| formula | space group | system | method | E_surf [J m-2] |
|---|---|---|---|---|
| YCoSi2 | Immm | (103) surface, no spin | r²SCAN | 1.49 |